Computed values

Crystal & Space group & Method & Formation energy referenced to the P4/mmm phases of Ta3Ru and Ta3Os [meV/atom] \\
\hline
Ta6OsRu & No. 123 & PET-OMat-S (machine-learned potential) & -1.859 \\